Computed values

GGA-PBE run on (112̄0) trigonal AgCuBr₂ surface (#156), 6.3 Å film finished: γ_surf = -0.01 J m-2
PET-OMat-S (machine-learned potential) run on monoclinic ordered Hg₀.₄Zn₀.₆Te₀.₄S₀.₂Se₀.₄ (#8) finished: average volume per atom = 28.0 Å³ per atom
GGA-PBEsol run on YbC6 (P63/mmc), neutral N interstitial, 56-atom cell, C-rich (remark: doubtful) finished: E_form = 0.28 eV
PET-OMat-S+D3(BJ) (machine-learned potential) run on monoclinic W₂MoS₃Se₃ (#8) finished: softest optical mode frequency at q = 0 (negative if unstable) = 97.20 1/cm
PW91 run on (100) tetragonal TiCd surface (#129), 10.0 Å film (remark: doubtful: it includes the strain energy of another functional's geometry) finished: γ_surf = 1.26 J m-2
GGA-PBEsol run on ZnTe, (101̄0)-oriented slab, about 7 Å thick, with O for the outermost Te finished: electron affinity = 4.35 eV
DFT-LDA run on monoclinic GeSi₂O₆ (#5), nitrogen incorporated on the oxygen sublattice (site 1 of 3), 4.17% N finished: total spin moment per cell = 1 Bohr magnetons, maximum atom-resolved spin moment = 0.302 Bohr magnetons
GGA-PBEsol run on RuFe2Pd (P4/mmm), (110) surface, 8.4 Å film (remark: not the ground state) finished: magnetization M = 1.77 μ_B/atom
DFT-LDA run on rhombohedral Mg₂AsI (#160), neutral magnesium vacancy (4-fold site), 28-atom cell (remark: doubtful: the moment doesn't fit the electron count, so bands are partly filled on this k-mesh) finished: computed widest band gap in the vicinity of the Fermi level = 0.976 eV, computed occupied-unoccupied gap = 0.000 eV
GGA-PBE run on orthorhombic HfSnO₄ (#65) finished: formation enthalpy = -2.50 eV atom⁻¹
PET-OMAD-S (machine-learned potential) run on hexagonal ordered Pd₂Ge₀.₅Si₀.₅ (#174) finished: formation enthalpy = -0.69 eV atom⁻¹
GGA-PBEsol run on rhombohedral ordered Mg₀.₂Zn₀.₈S₀.₂Se₀.₈ (#160), neutral selenium vacancy (site 3 of 4), 30-atom cell finished: computed widest band gap in the vicinity of the Fermi level = 1.556 eV, computed occupied-unoccupied gap = 1.556 eV
GGA-PBE run on hcp Cu finished: length of lattice vector a = 2.565 Å, cell parameter along the c axis = 4.243 Å, density = 8.725 g/cc, average nearest-neighbour interatomic distance = 2.565 Å, minimum distance between any two atoms = 2.565 Å; vs expt.: Cu (ccp, Fm-3m): density = 8.94 g/cm³ (293 K)
GGA-PBEsol run on kesterite-type Cu₂ZnSnS₄, indium incorporated on the zinc sublattice, 1 in 4 finished: length of lattice vector a = 5.430 Å, cell parameter along the c axis = 10.86 Å, average distance from the dopant site to its 4 nearest neighbors = 2.481 Å, lattice volume change on a per-atom basis = 2.587 %
GGA-PBE run on (100) orthorhombic TaNbO₅ surface (#31), 3.8 Å film finished: electron affinity = 3.84 eV
AM05 run on trigonal AlBN₂ (#156), neutral boron antisite on the aluminum site, 36-atom cell, from the pure elements finished: E_form = -0.36 eV
DFT-LDA run on NbSiC2 (P3m1), Ta substituting for Nb (site 2 of 2), 1 in 8 (remark: doubtful: it includes the strain energy of another functional's geometry) finished: energy of substitution = -0.29 eV
GGA-PBEsol run on GaAlN2 (P3m1), O substituting for N (next to 1 Al and 3 Ga), under -2% of biaxial strain in the (0001) plane, 1 in 18 finished: length of lattice vector a = 3.083 Å, cell parameter along the c axis = 5.187 Å, average distance from the dopant site to its 4 nearest neighbors = 1.968 Å, lattice volume change on a per-atom basis = 0.774 %
GGA-PBE run on (112̄0) hexagonal CrP surface (#194), 6.0 Å film (remark: doubtful) finished: density of states within about 0.2 eV of the Fermi energy = 0.997 states/eV per atom
SevenNet-l3i5+D3(BJ) (machine-learned potential) run on monoclinic ordered In₀.₇₅Ga₀.₂₅Te₀.₅Se₀.₅ (#8) finished: average volume per atom = 31.4 Å³ per atom
GGA-PBE run on monoclinic InAl₂AsBi₂ (#8) finished: formation enthalpy = -0.07 eV atom⁻¹
r2SCAN meta-GGA run on orthorhombic ordered NbAs₀.₅P₀.₅ (#44) (remark: doubtful: it includes the strain energy of another functional's geometry) finished: formation enthalpy = -0.95 eV atom⁻¹
SevenNet-l3i5 (machine-learned potential) run on rhombohedral ScNbC₂ (#166) (remark: without LO-TO splitting) finished: highest phonon wavenumber at q = 0 (without LO–TO splitting) = 651 1/cm
GGA-PBEsol run on ordered Mg₀.₂₅Cd₀.₇₅, (0001)-oriented slab, about 10 Å thick, with Sc for the outermost Mg (remark: doubtful) finished: work function = 4.00 eV